First-principles data

formula & space group & case & theory & remark & formation energy [eV] \\
\hline
ordered Hf0.75Zr0.25S2 & P-3m1, no. 164 & neutral S monovacancy (site 2 of 4), 36-site supercell, all Δμ = 0 relative to the elemental phases & SevenNet-0+D3(BJ) (machine-learned potential) & - & 3.3 \\
6R-TaS2 & R3m, no. 160 & neutral S monovacancy (site 3 of 4), S-rich environment, 24 atoms per supercell & r2SCAN meta-GGA & doubtful: it includes the strain energy of another functional's geometry & 3.3 \\
Al2GaIn3N6 & P3m1, no. 156 & neutral In on the Al site (site 2 of 2), 36-site supercell, all Δμ = 0 relative to the elemental phases & SevenNet-0 (machine-learned potential) & - & 2.4 \\
Sn2Ag3Li3 & Pmm2, no. 25 & neutral Sn monovacancy (site 1 of 2), biaxial ε_∥ = -1%, (001) plane in the ordered lattice's basis, cell size 32 atoms, μ_i at pure-element values & optB88-vdW & doubtful: it includes the strain energy of another functional's geometry & 1.1 \\
Hf2NbN3 & Immm & neutral Hf vacancy, 30-atom cell, from the pure elements & MACE-MPA-0 (machine-learned potential) & - & 2.2 \\
PbCa6Sr & P4/mmm, no. 123 & neutral Pb monovacancy, 32-site supercell, all Δμ = 0 relative to the elemental phases & DFT (PBEsol) & - & 2.6 \\
ordered HfSn0.5Si0.5O4 & I-4m2, no. 119 & neutral Hf monovacancy (4-fold site), 24-site supercell, all Δμ = 0 relative to the elemental phases & DFT (PBEsol) & - & 17.2 \\
WMoSe2S2 & P3m1 & neutral W vacancy (next to 6 S), 36-atom cell, from the pure elements & optB88-vdW & doubtful: it includes the strain energy of another functional's geometry & 5.4 \\
ordered Ga0.125Al0.875N & Pm, no. 6 & neutral N monovacancy (site 1 of 8), 32-site supercell, all Δμ = 0 relative to the elemental phases & PET-OMat-S (machine-learned potential) & - & 4.7 \\
MoSi2-type CuHf2 & I4/mmm, no. 139 & neutral Cu on the Hf site, -1% biaxial (001) strain, 27-atom supercell, Cu-rich conditions & DFT (PBEsol) & - & 1.1 \\
ordered Al0.5Ga1.5O3 & Cm, no. 8 & neutral O monovacancy (site 6 of 6), 30-site supercell, all Δμ = 0 relative to the elemental phases & DFT (PBEsol) & - & 5.0 \\
ordered ScIn0.5Ga0.5O3 & R3, no. 146 & neutral Sc monovacancy (site 1 of 2), 40-site supercell, all Δμ = 0 relative to the elemental phases & DFT (PBE) & doubtful: it includes the strain energy of another functional's geometry & 13.1 \\
ordered Mg0.5Hg0.25Zn0.25O & Amm2, no. 38 & neutral Zn on the Hg site, 32-site supercell, all Δμ = 0 relative to the elemental phases & r²SCAN+rVV10 & doubtful: it includes the strain energy of another functional's geometry & -2.8 \\
WNbS4 & P-6m2, no. 187 & neutral interstitial H, 24-site supercell, all Δμ = 0 relative to the elemental phases & revPBE & doubtful: it includes the strain energy of another functional's geometry & -0.2 \\
NbWMoSi6 & I4mm & neutral Si vacancy (next to 4 Mo, 5 Si and 1 W), 36-atom cell, from the pure elements & PET-OMAD-S (machine-learned potential) & - & 2.7 \\
Ga5Al2Sb7 & Imm2 & neutral Ga vacancy (site 2 of 3), 28-atom cell, from the pure elements & SevenNet-l3i5 (machine-learned potential) & - & 1.2 \\
InScCdO4 & R3m, no. 160 & neutral In monovacancy, 28-site supercell, all Δμ = 0 relative to the elemental phases & MACE-MPA-0 (machine-learned potential) & - & 7.3 \\
zinc-blende InAs & F-43m & neutral As vacancy, 32-atom cell, As-rich & SevenNet-0 (machine-learned potential) & - & 1.4 \\
BN & P-6m2, no. 187 & neutral N monovacancy (site 2 of 2), B-rich environment, 36 atoms per supercell & MACE-MPA-0 (machine-learned potential) & doubtful: it includes the strain energy of another functional's geometry & 3.9 \\
spinel Co2ZnS4 & - & neutral Co self-interstitial, 28-site supercell, all Δμ = 0 relative to the elemental phases & DFT (PBEsol) & - & 1.4 \\
Al3Ga3As5Sb & P3m1, no. 156 & neutral As monovacancy (site 2 of 5), 48-site supercell, all Δμ = 0 relative to the elemental phases & r²SCAN+rVV10 & doubtful: it includes the strain energy of another functional's geometry & 4.4 \\
CuPt-ordered In0.5Al0.5P & - & neutral P on the Al site, 28-site supercell, all Δμ = 0 relative to the elemental phases & optB88-vdW & doubtful: it includes the strain energy of another functional's geometry & 3.0 \\
InCu2ScO4 & P-3m1, no. 164 & neutral Cu on the In site, (0001) biaxial strain ε = -1%, 32-atom cell, relative to the pure elements & r2SCAN meta-GGA & doubtful: it includes the strain energy of another functional's geometry & 2.8 \\
ZnSnPbSe3 & P3m1, no. 156 & neutral Pb monovacancy, 24-site supercell, all Δμ = 0 relative to the elemental phases & RPBE & doubtful: it includes the strain energy of another functional's geometry & 0.6 \\
ordered W0.75Mo0.25STe & Pm, no. 6 & neutral S monovacancy (site 4 of 4), 24-site supercell, all Δμ = 0 relative to the elemental phases & PET-OMAD-S (machine-learned potential) & doubtful: it includes the strain energy of another functional's geometry & 2.3 \\
Bi2O2Se & I4/mmm, no. 139 & neutral Se monovacancy, 25-site supercell, all Δμ = 0 relative to the elemental phases & revTPSS & doubtful: it includes the strain energy of another functional's geometry & 2.9 \\
Ni2CoSi6 & P-3m1, no. 164 & neutral Si on the Ni site, 36-site supercell, all Δμ = 0 relative to the elemental phases & SevenNet-0 (machine-learned potential) & - & 2.4 \\
Sc3Y2N5 & I4/mmm & neutral Sc vacancy (site 2 of 2), 50-atom cell, from the pure elements & r²SCAN+D3(BJ) & doubtful: it includes the strain energy of another functional's geometry & 9.7 \\
Ga3PAsSb & Imm2, no. 44 & neutral P on the Sb site, 30-site supercell, all Δμ = 0 relative to the elemental phases & PBE+D3(BJ) & doubtful: it includes the strain energy of another functional's geometry & -0.8 \\
ordered Sn0.2Si0.8C & I-4m2, no. 119 & neutral Sn self-interstitial, 50-site supercell, all Δμ = 0 relative to the elemental phases & PBE+D3(BJ) & doubtful: it includes the strain energy of another functional's geometry & 9.7 \\
LaAs3O9 & C2221, no. 20 & neutral O monovacancy (site 1 of 5), 26-site supercell, all Δμ = 0 relative to the elemental phases & PBEsol+D3 & doubtful: it includes the strain energy of another functional's geometry & 2.4 \\
ordered Sn0.25Ge0.375Si0.375 & Pm, no. 6 & neutral Ge monovacancy (next to 2 Ge and 2 Si), 32-site supercell, all Δμ = 0 relative to the elemental phases & LAK & doubtful: it includes the strain energy of another functional's geometry & 1.2 \\